Q: What does MACE-MPA-0 (machine-learned potential) give for TaRh2CuAl8 (space group Cmmm, no. 65)?
A: The minimum optical phonon frequency ω_min at the Γ point (imaginary modes negative) is 33.52 cm-1.

Task: estimate the GFN1-xTB (tight binding) result for zinc-blende AlP (space group F-43m, no. 216) ((110)-plane biaxial strain: -1.2%).
Answer: minimum optical phonon frequency ω_min at the Γ point (imaginary modes negative) 374.0 cm-1

Q: What does PET-MAD-S 1.6 (machine-learned potential) give for β-MoGe2 (space group I4/mmm) (+1% biaxial strain in the (001) plane, other dimensions held)?
A: The minimum optical phonon frequency ω_min at the Γ point (imaginary modes negative) is 173.7 cm-1.

Task: estimate the SevenNet-l3i5 (machine-learned potential) result for kesterite Cu2HgSnSe4.
Answer: minimum optical phonon frequency ω_min at the Γ point (imaginary modes negative) 40.48 cm-1